PBEsol run on TaNb2N3 [Amm2] finished: enthalpy of formation = -1.33 eV/atom
PET-OMat-S (machine-learned potential) run on In2GaP2Sb [I-4m2] finished: volume = 27.5 A^3/atom
PBEsol run on CsGaPH [P3m1] finished: me* = 0.15 m_0
rVV10 run on BN [Fmm2], applied [100]–[010] shear of +3% finished: ΔE vs. the undeformed cell = 0.264 meV per atom, stress in shear = 0.307 GPa